Calculated properties

Ta3Mo5 in I4mm, (100) surface, 11.2 Å film | DFT-LDA (remark: doubtful: it includes the strain energy of another functional's geometry) | surface energy σ: 3.3 J/m²
Rb3Mn2Br7 in I4/mmm | r2SCAN meta-GGA (remark: not the ground state) | formation energy from the elements: -1.7 eV per atom
W3S4Te2 in Cm, monoclinic, substitutional Se impurity at the Te site (site 1 of 2), substituted fraction x = 1/6 | r2SCAN+D3(BJ) | a-axis length: 13.27 angstrom | b-axis length: 3.274 angstrom | cell length c: 10.05 angstrom | doped-site bond distance d_avg, averaged over the 3 nearest neighbours: 2.530 angstrom | ΔV_atom/V_atom: -1.082 %
MgSc4Ir2Cu in R-3m, neutral Cu-on-Ir antisite, 32-atom cell | EV93 | density of states N(E) averaged over approximately EF ± 0.4 eV: 0.675 states/eV per atom
HfZrCS (11-20) surface in R3m, rhombohedral, film 5.0 angstroms in thickness | r2SCAN+rVV10 | surface energy σ: 2.6 J/m²
Ba2Ga2O5 in C2/m | r2SCAN meta-GGA | atomic volume: 15 A^3/atom
YBiO2I2 in P4mm, tetragonal, atomically thin sheet, N = 3 layers | r2SCAN+rVV10 (remark: doubtful) | IP: 6.5 eV
rhombohedral perovskite KNbO3, substitutional Mn impurity at the Nb site, substituted fraction x = 1/7 | r2SCAN-L (remark: doubtful) | net μ_spin per cell: 3.998 Bohr magnetons
HfTiSnS6 in R3, Sc substituting for Hf, 1 in 4 | r2SCAN+D3(BJ) | calculated largest energy gap near the Fermi level: 0.504 eV | calculated ε(lowest unoccupied) − ε(highest occupied): 0.000 eV
Ta2NbWCo8 in P3m1, trigonal, neutral Ta monovacancy (next to 12 Co, 3 Ta and 1 W), 36-atom supercell, elemental reference states | MACE-MPA-0 (machine-learned potential) | E_form: 3.2 eV
Be4FeSi in F-43m | PET-OMat-S (machine-learned potential) | Hill shear modulus: 164.2 GPa | Hill Young's modulus EH: 371.0 GPa | single-crystal elastic constant C11: 421.2 GPa | single-crystal elastic constant C12: 39.74 GPa | single-crystal elastic constant C44: 148.6 GPa | ν (Hill average): 0.130
Mn2Ag2AlS6 (010) surface in C2/m, monoclinic, film 5.1 angstroms in thickness | PET-OMat-S (machine-learned potential) | surface energy σ: 0.5 J/m²
Pt2GeSn in Pmmn, (001) surface, 13.7 Å film | r2SCAN+rVV10 | density of states N(E) averaged over approximately EF ± 0.2 eV: 0.352 states/eV per atom
In3GaAl3P7 in Cm, monoclinic, neutral In monovacancy (site 3 of 3), 42-atom supercell | r2SCAN meta-GGA | average displacement of first-nearest-neighbor atoms away from the defect site: -0.323 angstrom | largest atomic shift in the host crystal: 0.328 angstrom
AuAg2In (100) surface in I4/mmm, tetragonal, film 8.2 angstroms in thickness | HSE06 hybrid DFT | calculated band gap Eg: 0.0 eV
Ti8CN4 in P-4m2, tetragonal, substitutional Hf impurity at the Ti site (site 4 of 4), substituted fraction x = 1/16 | r2SCAN meta-GGA | density of states N(E) averaged over approximately EF ± 0.4 eV: 0.498 states/eV per atom